DFT results

Formula & Symmetry & measured & Theory & Result \\
\hline
Ba$_5$As$_2$OSe & #123 & - & MS1 & volume 35.0 Å³ per atom \\
tin(II) telluride (SnTe) & #62 & SnTe (NaCl type, Fm-3m): band gap 0.18 eV (300 K) & DFT-HSE06 & theoretical smallest direct gap 1.021 eV; median energy of the optical transitions 2.690 eV \\